Calculated properties

Within DFT (r2SCAN), the (110) face of cubic Nb6RuPd intermetallic (Pm-3) (terminated by half a layer of Nb, with 2 Nb and RuPd beneath) is found to have a surface energy of 2.77 J/m2.
Within r2SCAN+U, the (01-1) surface of Mn(PO4)F (P-1) (ending in half a plane of O over P, half a plane of O and 2 O) is found to have a calculated gap at face of 0.42 eV.
A neutral Au vacancy (V(Au)) in orthorhombic CaAuGa intermetallic (Pnma) (at the Au-rich extreme) was studied in DFT (r2SCAN), where its defect formation energy equals 2.16 eV.
An Y–Si defect pair (Y(Al)–Si(Al)) in w-AlN was studied in DFT (r2SCAN), where its transition level above valence band (+1/0) equals 4.60 eV and its transition level above valence band (0/-1) equals 4.86 eV.